Simulation summary

[PET-OMAD-S (machine-learned potential)] Ta3Nb3GaPt in R3, superlattice with a 1 + 1 repeat: bulk modulus = 184 GPa
[MACE-MPA-0 (machine-learned potential)] Y2InGaC2O2 in P3m1, superlattice with a 1 + 1 repeat: bulk modulus = 105 GPa
[PET-OMAD-S+D3(BJ) (machine-learned potential)] CsBaSb in P63/mmc: bulk modulus = 24 GPa
[SG4] MgAsP in C222, superlattice with a 2 + 2 repeat: bulk modulus = 45 GPa
[EAM (force field)] Ni2Pd2Au in Pmmm, superlattice with a 1 + 1 repeat: bulk modulus = 157 GPa
[PBEsol] Ca2ZrSiO6 in P4/mmm, 1 + 1 superlattice: bulk modulus = 179 GPa
[PET-OMat-S (machine-learned potential)] Ba2Ag4Zn2SiGe in Pmm2, superlattice with a 1 + 1 repeat (remark: doubtful: it relaxed to a cell whose proportions differ from the given one's by over 8%): bulk modulus = 50 GPa
[PET-MAD-S 1.6 (machine-learned potential)] Pb3Se2I2 in C2/m: bulk modulus = 16 GPa
[PET-OMat-S (machine-learned potential)] Ca2ZnCdP2 in P2/m, superlattice with a 2 + 2 repeat: bulk modulus = 52 GPa
[EAM (force field)] MoWAl10 in P312, superlattice with a 1 + 1 repeat: bulk modulus = 69 GPa
[MACE-MPA-0 (machine-learned potential)] SrCaPd4Al2 in Pmm2, 1 + 1 superlattice: bulk modulus = 47 GPa
[MACE-MPA-0 (machine-learned potential)] ZrTiPd4 in Cmmm: bulk modulus = 146 GPa
[MACE-MPA-0 (machine-learned potential)] Ni2CuAuSn8 in P4/mmm, 1 + 1 superlattice: bulk modulus = 72 GPa
[MACE-MPA-0 (machine-learned potential)] Ni4Au in Immm: bulk modulus = 178 GPa
[MACE-MPA-0 (machine-learned potential)] HfZrNi4Si4 in Cmmm, 1 + 1 superlattice: bulk modulus = 160 GPa
[HISS] MgZnS2 in P3m1, superlattice with a 1 + 1 repeat: bulk modulus = 70 GPa
[PET-OMat-S (machine-learned potential)] Hf6SnGeN2 in C2/m, 2 + 2 superlattice: bulk modulus = 151 GPa
[SevenNet-l3i5 (machine-learned potential)] IrNi4 in I4/m: bulk modulus = 283 GPa
[PET-MAD-S 1.6 (machine-learned potential)] Ta2GaC in R3m: bulk modulus = 170 GPa
[SevenNet-l3i5 (machine-learned potential)] MoWB4 in R3m, superlattice with a 1 + 1 repeat: bulk modulus = 332 GPa
[PET-OMAD-S (machine-learned potential)] MgCdHg2Se4 in Pmm2: bulk modulus = 49 GPa
[PET-OMat-S (machine-learned potential)] Zr2TaVN2 in P4mm: bulk modulus = 204 GPa
[PET-MAD-S 1.6 (machine-learned potential)] rock-salt PbSe in Fm-3m: bulk modulus = 48 GPa; vs experimental value: bulk modulus 50 GPa
[MACE-MPA-0 (machine-learned potential)] CoAgPtNiAl4 in Pmmm, superlattice with a 1 + 1 repeat: bulk modulus = 162 GPa
[MACE-MPA-0 (machine-learned potential)] LuScMn2Ru2Si2Ge2 in C222, superlattice with a 1 + 1 repeat: bulk modulus = 134 GPa
[PBEsol] Al2SbAs in P-421m, superlattice with a 2 + 2 repeat: bulk modulus = 57 GPa
[MACE-MPA-0 (machine-learned potential)] Hf3Ti3Al2 in Pmm2, superlattice with a 1 + 1 repeat: bulk modulus = 119 GPa
[PBEsol] LaScAl4 in Pmma, superlattice with a 2 + 2 repeat: bulk modulus = 79 GPa
[PET-OMat-S (machine-learned potential)] AgInSe2 in R-3m: bulk modulus = 60 GPa; vs experimental value: AgInSe2 (chalcopyrite, I-42d): bulk modulus 42 GPa
[MACE-MPA-0 (machine-learned potential)] Cu2As2SeS in Pmc21, 1 + 1 superlattice: bulk modulus = 55 GPa
[SevenNet-0 (machine-learned potential)] BaWNiAs2 in I-4m2: bulk modulus = 57 GPa
[PET-MAD-S 1.6 (machine-learned potential)] La2Y2GePTe2 in Cmmm, superlattice with a 1 + 1 repeat: bulk modulus = 59 GPa